DFT results

Within PET-OMAD-S (machine-learned potential), AlGaInAs3 (Imm2) is found to have a G_VRH of 30.32 GPa and an aggregate Young's modulus Y (VRH) of 78.05 GPa. Within PET-OMat-S (machine-learned potential), Al7P3SbAs3 (P1) is found to have a G_VRH of 40.24 GPa, an aggregate Young's modulus Y (VRH) of 101.3 GPa, a maximum zone-centre phonon frequency ω_max of the modelled cell of 412.3 cm-1 and an enthalpy of mixing ΔH_mix from the C2 end members Al7P3As4 and Al7P3Sb4 of 7.277 meV atom⁻¹. Al6As2PSb3 (P31m) was studied in MACE-MPA-0 (machine-learned potential), where its G_VRH equals 30.40 GPa, its aggregate Young's modulus Y (VRH) equals 78.93 GPa, its maximum zone-centre phonon frequency ω_max of the modelled cell equals 376.2 cm-1 and its enthalpy of mixing ΔH_mix from the P3m1 end members Al2AsSb and Al2PSb equals -3.663 meV atom⁻¹. CuRu3 (P-6m2) was studied in PET-OMAD-S (machine-learned potential), where its G_VRH equals 128.1 GPa, its aggregate Young's modulus Y (VRH) equals 329.5 GPa, its elastic modulus C11 equals 466.1 GPa, its elastic modulus C12 equals 168.8 GPa, its elastic modulus C13 equals 154.0 GPa and its elastic modulus C33 equals 431.1 GPa. AlB3P4 (P-43m) was studied in PBE, where its G_VRH equals 104.1 GPa, its aggregate Young's modulus Y (VRH) equals 246.2 GPa, its elastic modulus C11 equals 241.9 GPa, its elastic modulus C12 equals 72.68 GPa and its elastic modulus C44 equals 119.6 GPa. Within PET-MAD-S 1.6 (machine-learned potential), ZnMgCd2S3Te (Pm) is found to have a G_VRH of 17.65 GPa, an aggregate Young's modulus Y (VRH) of 47.85 GPa, a maximum zone-centre phonon frequency ω_max of the modelled cell of 325.6 cm-1, an enthalpy of mixing ΔH_mix from the Pm end members Cd2Zn2S3Te and Cd2Mg2S3Te of -20.66 meV atom⁻¹, a Poisson's ratio (Voigt–Reuss–Hill average) of 0.356 and a polycrystalline longitudinal sound velocity of 4.233 km s⁻¹. Within r2SCAN+D3(BJ), Ga3AlN4 (P-43m) is found to have a G_VRH of 115.5 GPa, an aggregate Young's modulus Y (VRH) of 292.3 GPa, an elastic modulus C11 of 292.7 GPa, an elastic modulus C12 of 165.5 GPa, an elastic modulus C44 of 172.1 GPa and a Poisson's ratio (Voigt–Reuss–Hill average) of 0.266. Ag2In2Se3S (C2) was studied in SevenNet-0 (machine-learned potential), where its G_VRH equals 11.16 GPa, its aggregate Young's modulus Y (VRH) equals 30.85 GPa, its maximum zone-centre phonon frequency ω_max of the modelled cell equals 269.6 cm-1, its enthalpy of mixing ΔH_mix from the I-42d end members AgInSe2 and AgInS2 equals 1.210 meV atom⁻¹, its Poisson's ratio (Voigt–Reuss–Hill average) equals 0.382 and its polycrystalline longitudinal sound velocity equals 3.331 km s⁻¹. MgZnIn4O8 (F-43m) was studied in PBEsol, where its G_VRH equals 59.64 GPa, its aggregate Young's modulus Y (VRH) equals 157.4 GPa, its maximum zone-centre phonon frequency ω_max of the modelled cell equals 579.5 cm-1, its enthalpy of mixing ΔH_mix from the Fd-3m end members MgIn2O4 and ZnIn2O4 equals -1.112 meV atom⁻¹, its Poisson's ratio (Voigt–Reuss–Hill average) equals 0.320 and its polycrystalline longitudinal sound velocity equals 5.988 km s⁻¹. Within PET-OMat-S+D3(BJ) (machine-learned potential), Sr4Se3S (Pm-3m) is found to have a G_VRH of 30.24 GPa, an aggregate Young's modulus Y (VRH) of 74.47 GPa, a maximum zone-centre phonon frequency ω_max of the modelled cell of 169.7 cm-1, an enthalpy of mixing ΔH_mix from the Fm-3m end members SrSe and SrS of 10.68 meV atom⁻¹, a Poisson's ratio (Voigt–Reuss–Hill average) of 0.231 and a polycrystalline longitudinal sound velocity of 4.442 km s⁻¹. Within PBE, ZnCdSSe (Pmm2) is found to have a G_VRH of 21.61 GPa, an aggregate Young's modulus Y (VRH) of 57.35 GPa, a Poisson's ratio (Voigt–Reuss–Hill average) of 0.327, a polycrystalline longitudinal sound velocity of 4.164 km s⁻¹, a speed of sound (shear waves, polycrystal) of 2.111 km s⁻¹ and an elastic-constant Debye temperature TD of 241.8 K. W2MoSi6 (C222) was studied in PET-MAD-S 1.6 (machine-learned potential), where its G_VRH equals 148.4 GPa and its aggregate Young's modulus Y (VRH) equals 357.1 GPa. ZnCdCl4 (C2/m) was studied in PBE+D3(BJ), where its G_VRH equals 11.50 GPa and its aggregate Young's modulus Y (VRH) equals 29.73 GPa. Rb2ClI (P4/mmm) was studied in revPBE+D3(BJ), where its G_VRH equals 8.85 GPa, its aggregate Young's modulus Y (VRH) equals 22.37 GPa, its elastic modulus C11 equals 37.19 GPa, its elastic modulus C12 equals 4.65 GPa and its elastic modulus C13 equals 5.67 GPa. Al7GaAs4Sb4 (Cm) was studied in PET-MAD-S 1.6 (machine-learned potential), where its G_VRH equals 33.33 GPa, its aggregate Young's modulus Y (VRH) equals 84.14 GPa, its Poisson's ratio (Voigt–Reuss–Hill average) equals 0.262 and its hardness (Vickers, empirical estimate) equals 5.033 GPa. Within PBE, PtAg (P4/mmm) is found to have a G_VRH of 26.64 GPa, an aggregate Young's modulus Y (VRH) of 75.33 GPa, a Poisson's ratio (Voigt–Reuss–Hill average) of 0.414, a polycrystalline longitudinal sound velocity of 3.461 km s⁻¹, a speed of sound (shear waves, polycrystal) of 1.328 km s⁻¹ and an elastic-constant Debye temperature TD of 175.6 K.